Computed values

When La₁₇Al₄Si₉N₃₃ [F4̄3m, no. 216] is calculated with DFT-r2SCAN, the pressure coefficient of the band gap dE_g/dP is 20.6 meV/GPa, the calculated V(dE_g/dV) is -3.02 eV, the calculated volume deformation potential of the minimum direct band gap is -3.02 eV and the bulk modulus is 146 GPa.

When RbB₃O₅ [P2₁2₁2₁, no. 19] is calculated with DFT-r2SCAN, the electron density-of-states effective mass is 0.60 m0, the 300 K effective density of conduction-band states NC is 1.2e+19 cm^-3, the energy separation between the two lowest conduction bands is 1.03 eV, the mh* is 11 m0, the density-of-states mass md* for holes is 14 m0 and the valence band effective density of states Nv at 300 K is 1.3e+21 cm^-3.

When Ni₂HfGe [P6₃/mmc, no. 194] is calculated with DFT-r2SCAN, the enthalpy of formation is -0.62 eV/atom.

When Lu2Pd2O7 [Fd-3m] is calculated with DFT-r2SCAN, the average electron effective mass is 1.10 m0.

We ran r2SCAN+rVV10 on RbTlAu₂S₂ [Amm2, no. 38] and found that its calculated Eg^dir (with SOC) is 1.21 eV.

We ran DFT-HSE06 on Y₃In₃HfTe₈ [R3̄m, no. 166] and found that its calculated E_gap is 0.00 eV.

When LiSrGaN₂ [C2/m, no. 12] is calculated with DFT-r2SCAN, the enthalpy of formation is -0.75 eV/atom.

When C₄H₇AgN₂O₃ [C222₁, no. 20] is calculated with r2SCAN + spin-orbit coupling, the valence-band spin splitting Δv is 0.00 meV and the spin-splitting energy ΔE (CB) is 2 meV.

When Sr3ZnRhO6 [R-3c] is calculated with DFT-r2SCAN, the absolute value of eQV_zz/h at the zinc nucleus is 10.4 MHz, the highest NQR transition frequency for Zn is 3.13 MHz, the Vzz at the Rh nucleus is -8.00 ×10²¹ V/m², the η of the EFG at Rh is 0.00, the Vzz at the O nucleus is 6.38 ×10²¹ V/m² and the η of the EFG at O is 0.53.

When Ta₄AuC₂As [P6̄m2, no. 187] is calculated with DFT-r2SCAN, the C11 is 376 GPa, the C12 is 129 GPa, the C13 is 168 GPa, the C33 is 406 GPa and the C44 is 122 GPa.

When Fr₂NbAt₆ [I4/mmm, no. 139] is calculated with r2SCAN+rVV10 shifted to the HSE06 gap, the refractive index extrapolated to infinite wavelength is 2.41, the electronic dielectric constant is 5.81, the RI at 589 nm is 3.79, the long-wavelength Δn is 0.203, the Δn at 589 nm is 0.951 and the lowest photon energy with direct absorption coefficient α_dir ≥ 1 μm⁻¹ is 1.84 eV.

We ran DFT-r2SCAN on TiV2Al4 [I4/mmm] and found that its maximum ρλ over the transport axes is 35.7 ×10⁻¹⁶ Ω m².